Task: estimate the r²SCAN result for a substrate-free layer, 0.59 nm thick, parallel to the (001) plane of NbAs in I4$_{1}$md (4 atomic layers, unlike faces with the top one Nb-terminated, with 8.3 N atoms/nm² adsorbed in an ordered layer on the top face, 300 K, current along the less conductive in-plane <100> axis) (remark: not checked against measurements).
Answer: ballistic conductance per unit width for a Fermi level shift of -0.2 eV 5.16 G₀/nm, ballistic conductance per unit width for a Fermi level shift of -0.1 eV 5.95 G₀/nm, ballistic conductance per unit width for a Fermi level shift of +0.1 eV 3.92 G₀/nm and ballistic conductance per unit width for a Fermi level shift of +0.2 eV 3.33 G₀/nm

Q: What does PBE0-D3(BJ)/SMD//B3LYP-D4 with no outer waters give for the aqueous equilibrium [VO(OH)3] + H2O2 + H2O ⇌ [VO(O2)(OH)(H2O)3] (ligand, in any protonation state: peroxide) (remark: not checked against measurements, and ωB97M-V/SMD's mean absolute error on binding constants is 8.1 log units)?
A: The decimal logarithm of the equilibrium constant K at 25 °C is -6.3.

Q: What does PBE0-D3(BJ) give for the gas-phase reaction WOF4(thf) → WOF4 + THF (thf: tetrahydrofuran) (remark: this method missed its lab check)?
A: The reaction enthalpy for bond cleavage at 298 K is 90.5 kJ/mol and the reaction entropy ΔS$_{r}$ (298 K, 1 bar) is 165 J/(mol K).

Q: What does r2SCAN with semicore states give for a Ga atom (bonded to 4 O at 1.82 to 1.93 Å) in amorphous oxide with a metal composition of In:Ga:Zn = 2:1:2 (defect-free, quenched sample 2) (remark: such values missed their lab check; a learned potential made the glass)?
A: The C_Q(⁷¹Ga) is 21.1 MHz.

Task: estimate the harmonic transition-state theory on optB88-vdW//rev-vdW-DF2 result for cyclo[CCCH$_{2}$CHCHCCHCH](ads) + O(ads) → cyclo[CCCHCHCCHCHCH](ads) + OH(ads) on Rh(111) (remark: the same calculation in rev-vdW-DF2 missed its lab check on barriers).
Answer: base-10 logarithm of the per-site forward rate constant in s⁻¹ at 200 °C and unit coverages 1.9, base-10 logarithm of the per-site forward rate constant in s⁻¹ at 300 °C and unit coverages 3.9, base-10 logarithm of the per-site forward rate constant in s⁻¹ at 400 °C and unit coverages 5.4 and log10 of the reverse rate coefficient in s⁻¹ per surface site at 300 °C, for unit coverages of the reacting species 3.0

Task: estimate the scalar-relativistic PBE0 result for the isolated neutral Ni–Ga diatomic system (lowest electronic state found, relative to the separate atoms) (remark: not checked against measurements).
Answer: pair potential V(r) at r = 2 Å -1.496 eV

Q: What does r2SCAN+rVV10 give for monoclinic HfO$_{2}$, space group P21/c, anion-doped with nitrogen (3.12% of anion sites) and containing 1.56% compensating oxygen vacancies (clamped to the polar phase's (001) plane at +2% biaxial strain, in its own lowest orientation, Hf32O61N2 cell)?
A: The cell volume divided by the number of cation sites is 34.45 Å3 and the in-plane film stress, averaged over the two in-plane directions (tensile > 0) is -0.2 GPa.

Q: What does r2SCAN+rVV10+SOC give for free-standing 1T-SnS$_{2}$ ML with CH in place of one S atom (remark: such values missed their lab check)?
A: The E(2+/+) - E$_{VBM}$ is -0.27 eV, the E$_{CBM}$ - E(2+/+) is 2.23 eV, the position of the +2/+1 defect transition level relative to E$_{vac}$ is -7.38 eV, the E(+/-) - E$_{VBM}$ is 0.78 eV, the E$_{CBM}$ - E(+/-) is 1.17 eV and the position of the +1/-1 defect transition level relative to E$_{vac}$ is -6.33 eV.

Q: What does HSE06-D3(BJ)//r2SCAN+rVV10 give for HfCl4 adsorbed on a full inhibitor layer of acetic acid (bound by AcOH + OH* → C2H3O2* + H2O; 5.7 per nm²), less one molecule per cell, on Co native oxide surface model: wurtzite CoO(0001), 5.7 OH/nm², all bridging (1.40 nm² cell) (remark: not checked against measurements; includes a rearrangement of the surface)?
A: The E$_{ads}$ of the molecule (negative = bound) is -2.21 eV.

Q: What does RPBE on rescaled r2SCAN geometries give for B at a vacancy trap on the Rh sublattice of RhAl in Pm$\bar{3}$m (B next to 8 Al and 6 Rh, including the vacancy's formation, B taken from B2H6 with release of H2, removed Rh referred to the pure element) (remark: not checked against measurements)?
A: The heat of solution without zero-point correction is 4.33 eV and the solution energy with zero-point vibrational energy (ZPVE) evaluated at the r2SCAN level is 3.94 eV.

Task: estimate the harmonic transition-state theory on r2SCAN+rVV10//rev-vdW-DF2 result for the reaction Ru(cymene)(chd)* → Ru(cyclo[C(CH(CH3)2)CHCHC(CH2)CHCH])(chd)* + H* on Ru(0001) precovered with 0.6 cymene per nm² (1.59 nm² cell, chd: 1,3-cyclohexadiene, cymene: p-cymene) (remark: the same calculation in rev-vdW-DF2 missed its lab check on clean surfaces' barriers; may be too fast, as any rise to the separated fragments isn't counted).
Answer: log10 of the forward rate constant in s⁻¹ at 200 °C 8.7, log10 of the forward rate constant in s⁻¹ at 300 °C 9.4 and log10 of the forward rate constant in s⁻¹ at 400 °C 10.0

Task: estimate the rev-vdW-DF2 result for cyclo[C(CHCH$_{3}$)CHCHCHCHCH]_ads → cyclo[C(CHCH$_{2}$)CHCHCHCHCH]_ads + H_ads at the molybdenum (111) surface (remark: this method missed its lab check).
Answer: activation barrier relative to the adsorbed reactant 0.41 eV